{"formula": "O vacancy near the SiO₂/Si₃N₄ interface", "case": "5.1 Å into the amorphous SiO2 from interface 1, at a site bonded to 2 Si", "xc": "TASK", "remark": "one site in one model; a metastable level in HSE06; includes a wider rearrangement of the stack; the same calculation in HSE06 missed its lab check", "ε(+1/0) − E_VBM, a-Si₃N₄ [eV]": 0.79}